Computed values

Ba2EuCaMg2 (#139) / r2SCAN (remark: not the ground state) / ΔEf -0.02 eV per atom
NaAlPoTe (#46) / vdW-DF-C09 / ΔEf -0.59 eV per atom
TaRu2Pt (I-4m2) / PBEsol / ΔEf -0.38 eV per atom
CsKCd2OSe2 (#8) / LDA / ΔEf -1.08 eV per atom
Ti5Pb (#65) / GAM / ΔEf 0.04 eV per atom
NaTaSe2 (#187) / WC / ΔEf -0.95 eV per atom
RuNiCuGa (F-43m) / rVV10 / ΔEf -0.06 eV per atom
ordered Al0.75In0.25Te (#221) / PBEsol+D3(BJ) / ΔEf -0.20 eV per atom
Cu2ZnIn2Se4S (#8) / PBEsol+D3(BJ) (remark: doubtful: it includes the strain energy of another functional's geometry) / ΔEf -0.42 eV per atom
ordered CaInI1.5Cl1.5 (#8) / PBEsol / ΔEf -1.56 eV per atom
Sc2IrSn (#123) / r2SCAN / ΔEf -0.85 eV per atom
SrSn5Te6 (#12) / HSE06 / ΔEf -0.53 eV per atom